Computed values

cubic yttrium oxide, platinum at an interstitial site (Pt<sub>i</sub>), Δμ<sub>i</sub> = 0 for all elements, relative to the elemental phases
functional: r2SCAN with HSE06 band edges
remark: a lower state may be missing; not checked against measurements
formation energy (E<sub>F</sub> = E<sub>g</sub>/2): 4.02 eV
most stable charge state with the Fermi level at midgap: 0.00 e

wurtzite gallium nitride, zinc at an interstitial site (Zn<sub>i</sub>), Δμ<sub>i</sub> = 0 for all elements, relative to the elemental phases
functional: r2SCAN with HSE06 band edges
remark: a lower state may be missing; not checked against measurements
formation energy (E<sub>F</sub> = E<sub>g</sub>/2): 4.21 eV
most stable charge state with the Fermi level at midgap: 2 e

diamond cubic silicon, substitutional palladium (PdSi), Δμ<sub>i</sub> = 0 for all elements, relative to the elemental phases
functional: r2SCAN with HSE06 band edges
remark: not checked against measurements
formation energy (E<sub>F</sub> = E<sub>g</sub>/2): 1.21 eV
most stable charge state with the Fermi level at midgap: 0.00 e

monoclinic As2Se3 (P21/c), Ga on As's site, on the 4e site with 3 Se neighbours at a mean 2.42 Å, with the pure elements as reservoirs
functional: HSE
remark: not checked against measurements
formation energy (E<sub>F</sub> = E<sub>g</sub>/2): -0.78 eV
most stable charge state with the Fermi level at midgap: 0.00 e
charge-state 0 formation energy (E<sub>F</sub> at the VB maximum): -0.78 eV

4H-silicon carbide (#186), substitutional palladium on the carbon site (PdC), Wyckoff site 2b, CN = 4 (Si), d<sub>avg</sub> = 1.88 Å, elemental reservoirs
functional: rev-vdW-DF2 with HSE06 band edges
remark: not converged with the cell's size; not checked against measurements
formation energy (E<sub>F</sub> = E<sub>g</sub>/2): 4.72 eV
most stable charge state with the Fermi level at midgap: 2 e

anatase titanium dioxide (#141), lithium at an interstitial site (Li<sub>i</sub>), Δμ<sub>i</sub> = 0 for all elements, relative to the elemental phases
functional: rev-vdW-DF2 with HSE06 band edges
remark: a lower state may be missing; not checked against measurements
formation energy (E<sub>F</sub> = E<sub>g</sub>/2): -3.26 eV
most stable charge state with the Fermi level at midgap: 1 e

tausonite (strontium titanate), substitutional boron on the oxygen site (BO), Δμ<sub>i</sub> = 0 for all elements, relative to the elemental phases
functional: HSE
remark: an unsure finite-size correction; not checked against measurements
formation energy (E<sub>F</sub> = E<sub>g</sub>/2): -1.61 eV
most stable charge state with the Fermi level at midgap: 5 e
charge-state +5 formation energy (E<sub>F</sub> at the VB maximum): -9.94 eV

hexagonal La2O3 (P-3m1), interstitial N, with the pure elements as reservoirs
functional: rev-vdW-DF2 with HSE06 band edges
remark: a lower state may be missing; not checked against measurements
formation energy (E<sub>F</sub> = E<sub>g</sub>/2): 3.05 eV
most stable charge state with the Fermi level at midgap: -1 e